PBEsol gives Ce2 Co1 N1 Ni1 (space group P4/mmm) a N(E) within ~0.4 eV of EF of 2.704 states/eV per atom, a spin polarisation in the vicinity of the Fermi level of 11.49 % and a largest local magnetic moment (spin contribution) of 0.582 μ_B. PBEsol gives As1 Ga1 Ni5 (space group P4/mmm) a N(E) within ~0.4 eV of EF of 0.446 states/eV per atom. r2SCAN+SOC gives the V_{Ta}⁰ defect in Si4 Ta1 W1 (space group C2/m) (36-atom supercell) a N(E) within ~0.4 eV of EF of 0.275 states/eV per atom. r2SCAN+rVV10 gives 2H-tantalum(IV) selenide (space group P6_3/mmc) a N(E) within ~0.4 eV of EF of 0.624 states/eV per atom. r2SCAN+rVV10 predicts that F8 Fe3 H4 O2 (space group C2/m) (remark: not the ground state) has a N(E) within ~0.4 eV of EF of 0.227 states/eV per atom, a spin polarisation in the vicinity of the Fermi level of -100 % and a largest local magnetic moment (spin contribution) of 4.048 μ_B. PBEsol gives the Ge_{C} defect in α-niobium subcarbide (space group Pnma) (1-in-8 replacement) a N(E) within ~0.4 eV of EF of 0.541 states/eV per atom. BEEF-vdW gives Ag1 Cu1 Ge2 La1 (space group I-4m2) a N(E) within ~0.4 eV of EF of 0.291 states/eV per atom. PBEsol predicts that Mo1 P2 V1 (space group P-3m1) has a N(E) within ~0.4 eV of EF of 0.443 states/eV per atom. rev-vdW-DF2 gives the Ge_{Ga} defect in Au1 Ga1 Zn4 (space group P4/mmm) (1-in-4 replacement) a N(E) within ~0.4 eV of EF of 0.250 states/eV per atom. HSE06 predicts that the Sc_{i}⁰ defect in As1 Mn1 O1 Sc1 (space group P4/nmm) (32-atom supercell) has a N(E) within ~0.4 eV of EF of 0.215 states/eV per atom, a spin polarisation in the vicinity of the Fermi level of -23.95 % and a largest local magnetic moment (spin contribution) of 4.101 μ_B. HSE06 gives a neutral Cu-on-Mo antisite (next to 9 Al and 3 Cu) in Mo2CuAl9 (space group P312) (36-atom cell) a N(E) within ~0.4 eV of EF of 0.242 states/eV per atom. PBEsol gives Co3Cu3S8 (space group R-3m) a N(E) within ~0.4 eV of EF of 0.578 states/eV per atom.